| Formula | Symmetry | Case | Method | Remark | Result |
|---|---|---|---|---|---|
| Bi2TeSe6 | P-1 | - | r2SCAN+rVV10 | - | enthalpy of formation -0.2 eV atom⁻¹ |
| VAlScFeN4 | Pc | - | r2SCAN | - | volumetric mass density 4.41 g/cm3; formation energy with respect to competing phases 181 meV per atom; cohesive energy 5.66 eV atom⁻¹ |
| Au3Mn2Si | P2_1/m | - | r2SCAN | - | site magnetic moment (max.) 4.31 μB; magnetization 0.00 T; absolute value of the spin polarization at E_F 0.00 %; lowest energy among non-FM spin configurations, referenced to FM -94 meV per magnetic atom |
| WFe4B2P | I4/mcm | (102) surface | r2SCAN | - | electron work function 4.5 eV |
| Ti2MoAs5 | P-6m2 | - | r2SCAN+rVV10 | the magnetic order is undecided | magnetic moment 0.0 μB/atom |
| TiY2N2 | Pbcm | - | r2SCAN | - | enthalpy of formation -1.6 eV atom⁻¹ |
| Cr2Sn2S5 | Pnma | - | r2SCAN+rVV10 | - | volumetric mass density 4.39 g/cm3; formation energy with respect to competing phases 44 meV per atom; cohesive energy 4.09 eV atom⁻¹ |
| Ti2Ge | P-62m | - | r2SCAN | - | enthalpy of formation -0.7 eV atom⁻¹ |
| GeRu2O5 | I4_1/amd | - | r2SCAN | the magnetic order is undecided | magnetic moment 0.2 μB/atom |
| ZrC2O5 | P-1 | - | HSE06+D3 | - | enthalpy of formation -2.0 eV atom⁻¹ |
| Fe2MgSe4 | P222 | - | r2SCAN+rVV10 | - | average volume per atom 26 Å³/atom |
| chalcopyrite AlCuTe2 | - | - | r2SCAN+rVV10 | - | average volume per atom 27 Å³/atom |